DFT results

r2SCAN+rVV10 with HSE06 band edges predicts that HfO2(110) [Fm-3m]/BeTe(110) [F-43m] has a valence offset (film less substrate) of -2.62 eV and a conduction offset (film less substrate) of 0.43 eV.

r2SCAN+rVV10 with HSE06 band edges predicts that Si(100) [Fd-3m]/RuAl2(001) [Fddd] has a valence offset (film less substrate) of -0.74 eV and a conduction offset (film less substrate) of -0.21 eV.